Sr2Rh2P (space group C2/c, No. 15) by DFT (r2SCAN) -> stiffness coefficient c44 28.2 GPa, stiffness coefficient c55 43.0 GPa, stiffness coefficient c66 22.4 GPa, stiffness coefficient c15 -9.3 GPa, stiffness coefficient c25 8.7 GPa, stiffness coefficient c35 -17.8 GPa
CoPd2Te6 (space group P-31m, No. 162) by r2SCAN+rVV10 -> stiffness coefficient c11 134 GPa, stiffness coefficient c12 54.4 GPa, stiffness coefficient c13 37.5 GPa, stiffness coefficient c33 69.9 GPa, stiffness coefficient c44 25.6 GPa, stiffness coefficient c15 9.5 GPa
Ta3Mn8Zn (space group P3m1) by DFT (r2SCAN) -> stiffness coefficient c11 222 GPa, stiffness coefficient c12 24.6 GPa, stiffness coefficient c13 41.8 GPa, stiffness coefficient c33 264 GPa, stiffness coefficient c44 82.3 GPa, stiffness coefficient c14 4.0 GPa
Ba3Hf2VO9 (space group C2/m, No. 12) by r2SCAN+U -> stiffness coefficient c46 -5.1 GPa
CaCo(SeO4)2 (space group R-3, No. 148) by r2SCAN+U -> stiffness coefficient c15 4.3 GPa
Ca6MgZn5 (space group Cmmm, No. 65) by DFT (r2SCAN) -> stiffness coefficient c44 30.1 GPa, stiffness coefficient c55 32.0 GPa, stiffness coefficient c66 13.1 GPa
Ba2GeO4 (space group Pnma, No. 62) by DFT (r2SCAN) -> stiffness coefficient c11 69.0 GPa, stiffness coefficient c12 53.3 GPa, stiffness coefficient c13 51.2 GPa, stiffness coefficient c22 99.1 GPa, stiffness coefficient c23 54.2 GPa, stiffness coefficient c33 93.6 GPa
Ca2Pd4ZnSn3 (space group P-4m2) by DFT (r2SCAN) -> stiffness coefficient c11 104 GPa, stiffness coefficient c12 61.4 GPa, stiffness coefficient c13 88.6 GPa, stiffness coefficient c33 110 GPa, stiffness coefficient c44 13.5 GPa, stiffness coefficient c66 12.1 GPa